DFT results

We ran DFT-PBEsol on MnNiTe2 (11-20) [R-3m, #166] (5.7-Å-thick slab) and found that its nearest-neighbor distance averaged over all atoms is 2.585 angstrom, its slab thickness d between the centres of the outermost atoms is 3.679 angstrom and its shortest interatomic distance d_min is 2.493 angstrom.
When FeB-type TiB (001) (4.6-Å-thick slab) is calculated with DFT-PBE, the nearest-neighbor distance averaged over all atoms is 1.970 angstrom, the slab thickness d between the centres of the outermost atoms is 3.335 angstrom and the shortest interatomic distance d_min is 1.753 angstrom.
We ran DFT-PBE on TiTaSi2 (010) [Immm, #71] (4.5-Å-thick slab) and found that its nearest-neighbor distance averaged over all atoms is 2.591 angstrom, its slab thickness d between the centres of the outermost atoms is 2.165 angstrom and its shortest interatomic distance d_min is 2.587 angstrom.
When GaAl2N3 (010) [Imm2, #44] (14.1-Å-thick slab) is calculated with DFT-PBEsol, the nearest-neighbor distance averaged over all atoms is 1.874 angstrom, the slab thickness d between the centres of the outermost atoms is 12.59 angstrom and the shortest interatomic distance d_min is 1.792 angstrom.
We ran DFT-PBEsol on TaGe2 (0001) [P6222, #180] (13.5-Å-thick slab) and found that its nearest-neighbor distance averaged over all atoms is 2.608 angstrom, its slab thickness d between the centres of the outermost atoms is 11.65 angstrom and its shortest interatomic distance d_min is 2.548 angstrom.
We ran PBE+D3(BJ) on a free-standing 2D crystal of TaTe2 [P63mc, #186] (number of layers: 4) and found that its nearest-neighbor distance averaged over all atoms is 2.788 angstrom, its out-of-plane distance between the outermost atoms is 23.67 angstrom and its average spacing between neighboring layers is 6.652 angstrom.
When NaYBi (100) [I4/mmm, #139] (6.7-Å-thick slab) is calculated with DFT-PBE, the nearest-neighbor distance averaged over all atoms is 3.203 angstrom, the slab thickness d between the centres of the outermost atoms is 6.051 angstrom and the shortest interatomic distance d_min is 3.008 angstrom.
When the (001) surface of TiGe2O6 [C2] (5.8 Å film) is calculated with DFT-PBEsol, the nearest-neighbor distance averaged over all atoms is 1.744 angstrom, the slab thickness d between the centres of the outermost atoms is 2.929 angstrom and the shortest interatomic distance d_min is 1.716 angstrom.
When wurtzite GaN (10-10) [P63mc, #186] (8.4-Å-thick slab) is calculated with DFT-PBE, the nearest-neighbor distance averaged over all atoms is 1.892 angstrom, the slab thickness d between the centres of the outermost atoms is 6.466 angstrom and the shortest interatomic distance d_min is 1.828 angstrom.
We ran DFT-PBE on the (11-20) surface of CdZnS2 [R3m] (4.0 Å film) and found that its nearest-neighbor distance averaged over all atoms is 2.326 angstrom, its slab thickness d between the centres of the outermost atoms is 2.549 angstrom and its shortest interatomic distance d_min is 2.267 angstrom.
We ran DFT-PBEsol on a free-standing 2D crystal of PbICl and found that its nearest-neighbor distance averaged over all atoms is 2.990 angstrom, its out-of-plane distance between the outermost atoms is 3.866 angstrom, its unit-cell edge length a is 7.639 angstrom, its lattice constant b is 13.22 angstrom, its mean interatomic distance between iodine and its 3 nearest neighbouring atoms is 3.215 angstrom and its mean interatomic distance between chlorine and its 3 nearest neighbouring atoms is 2.895 angstrom.
When α-CsSO2F (010) (12.6-Å-thick slab) is calculated with DFT-PBEsol, the nearest-neighbor distance averaged over all atoms is 1.855 angstrom, the slab thickness d between the centres of the outermost atoms is 11.68 angstrom and the shortest interatomic distance d_min is 1.468 angstrom.
We ran DFT-r2SCAN on β-Li5AlO4 (010) (6.4-Å-thick slab) and found that its nearest-neighbor distance averaged over all atoms is 1.809 angstrom, its slab thickness d between the centres of the outermost atoms is 5.971 angstrom and its shortest interatomic distance d_min is 1.739 angstrom.
When the (100) surface of HfTiCSi [Pmn21] (9.1 Å film) is calculated with DFT-PBEsol, the nearest-neighbor distance averaged over all atoms is 2.010 angstrom, the slab thickness d between the centres of the outermost atoms is 8.343 angstrom and the shortest interatomic distance d_min is 1.883 angstrom.
When KIn3 (110) [Fm-3m, #225] (8.0-Å-thick slab) is calculated with DFT-PBEsol, the nearest-neighbor distance averaged over all atoms is 3.227 angstrom, the slab thickness d between the centres of the outermost atoms is 7.147 angstrom and the shortest interatomic distance d_min is 3.118 angstrom.
When the (001) surface of RuNiSi2 [P21] (4.6 Å film) is calculated with DFT-PBEsol, the nearest-neighbor distance averaged over all atoms is 2.352 angstrom, the slab thickness d between the centres of the outermost atoms is 2.951 angstrom and the shortest interatomic distance d_min is 2.313 angstrom.
We ran DFT-PBEsol on a slab cut parallel to the (10-10) plane of TaN (around 8 angstroms thick, outermost tantalum swapped out for vanadium) and found that its nearest-neighbor distance averaged over all atoms is 2.110 angstrom, its out-of-plane distance between the outermost atoms is 6.008 angstrom and its minimum distance d_min from a substitution site to any atom in the rest of the slab is 2.055 angstrom.
We ran DFT (LDA) on ZnBi (001) [Pbca, #61] (4.1-Å-thick slab) and found that its nearest-neighbor distance averaged over all atoms is 2.551 angstrom, its slab thickness d between the centres of the outermost atoms is 2.310 angstrom and its shortest interatomic distance d_min is 2.482 angstrom.
When D022 VNi3 (100) [I4/mmm, #139] (7.0-Å-thick slab) is calculated with DFT-PBEsol, the nearest-neighbor distance averaged over all atoms is 2.393 angstrom, the slab thickness d between the centres of the outermost atoms is 5.203 angstrom and the shortest interatomic distance d_min is 2.372 angstrom.
When ferroelectric orthorhombic HfO2 (100) (13.2-Å-thick slab) is calculated with DFT-PBE, the nearest-neighbor distance averaged over all atoms is 2.022 angstrom, the slab thickness d between the centres of the outermost atoms is 13.16 angstrom and the shortest interatomic distance d_min is 1.970 angstrom.
When a free-standing 2D crystal of Mn2VSbTe5 [P3m1, #156] (number of layers: 2) is calculated with PBE+D3(BJ), the nearest-neighbor distance averaged over all atoms is 2.819 angstrom, the out-of-plane distance between the outermost atoms is 29.79 angstrom and the average spacing between neighboring layers is 16.26 angstrom.
When Ni2CuSn (100) [Ama2, #40] (4.2-Å-thick slab) is calculated with DFT-PBEsol, the nearest-neighbor distance averaged over all atoms is 2.481 angstrom, the slab thickness d between the centres of the outermost atoms is 2.609 angstrom and the shortest interatomic distance d_min is 2.391 angstrom.
We ran DFT-PBEsol on MgSiO3 (001) [C2/m, #12] (5.5-Å-thick slab) and found that its nearest-neighbor distance averaged over all atoms is 1.691 angstrom, its slab thickness d between the centres of the outermost atoms is 4.339 angstrom and its shortest interatomic distance d_min is 1.586 angstrom.
When VWN2 (100) [Imm2, #44] (8.4-Å-thick slab) is calculated with DFT-PBEsol, the nearest-neighbor distance averaged over all atoms is 2.045 angstrom, the slab thickness d between the centres of the outermost atoms is 6.824 angstrom and the shortest interatomic distance d_min is 1.964 angstrom.